Simulation summary

- Ni<sub>2</sub>Al (Fd-3m): optB88-vdW density of states within about 0.2 eV of the Fermi energy 1.121 states/eV per atom